Calculated properties

DFT (LDA) predicts that the S_N defect (site 5 of 6) in trigonal Al2GaN3 (P3m1) (on 1 of 24 sublattice sites) (remark: doubtful) has a net spin magnetization integrated over the cell of 0.000 μ_B and a highest spin moment of any atom of 0.000 μ_B.